First-principles data

NaRbO (space group P4/nmm) was studied in DFT-r2SCAN, where its relative energy of the half-Heusler form equals 179 meV per atom.
Sm4SeS3 (space group C2/m) was studied in DFT-r2SCAN, where its density equals 6.88 g/cm³ and its states at Fermi level equals 0.388 per eV per atom.
delafossite ScCuO2 (space group R-3m) was studied in r2SCAN+U+rVV10, where its density equals 4.61 g/cm³.
Zn2Tc3W7Hf4 (space group P4/mmm) was studied in DFT-r2SCAN, where its energy of formation equals -0.20 eV/atom.
P3N5 (space group P2_1/c) was studied in DFT-PBEsol, where its shear modulus equals 77 GPa and its Young's modulus equals 173 GPa.
VBO4 (space group I4_1/amd) was studied in DFT-HSE06, where its energy of formation equals -2.17 eV/atom.
Within r2SCAN+U+rVV10, Mn2WO7 (space group P3) (remark: the magnetic order is undecided) is found to have a largest atomic moment of 2.56 μB, a magnetisation of 0.00 T and a lead of parallel spins over the best other order of -16 meV per magnetic atom.
Ta2ZnO5 (space group P-1) was studied in DFT-r2SCAN, where its calculated least direct gap equals 0.77 eV.
Sc2BiF3 (space group P4/nmm) was studied in r2SCAN+rVV10, where its density equals 6.47 g/cm³, its energy above competing phases equals 291 meV/atom, its cohesive energy equals 5.12 eV/atom and its states at Fermi level equals 0.61 per eV per atom.
Within DFT-r2SCAN, Al2Au2Zr (space group I4/mmm) is found to have an energy of formation of -0.51 eV/atom.
Within PET-OMat, harmonic, on a structure that the potential relaxed and DFT didn't, NiCoMoS4 (space group I-42d) is found to have a lowest optical phonon at Γ (negative if imaginary) by a learned potential of 89 cm⁻¹, a highest phonon at Γ without the LO shift by a learned potential of 515 cm⁻¹, a lowest phonon among the waves that double the cell (negative if imaginary) by a learned potential of 51 cm⁻¹, a most imaginary phonon (negative, or 0 if there is none) by a learned potential of 0 cm⁻¹, a top of the phonon spectrum by a learned potential of 515 cm⁻¹ and a mean phonon frequency by a learned potential of 257 cm⁻¹.
PaFe2 (space group Fd-3m) was studied in DFT-r2SCAN, where its energy of formation equals -0.01 eV/atom.